DFT results

compound; system; method; remark; quadrupole coupling C_Q of ⁷¹Ga [MHz]
non-crystalline InGaZnO4 formed by cooling at 270 kelvin per picosecond; Ga atom (bonded to 5 O at 1.86 to 2.03 Å), defect-free, quenched sample 4; r²SCAN with semicore states; "such values missed their lab check; a learned potential made the glass; the sign means little, as η is near 1"; 6.2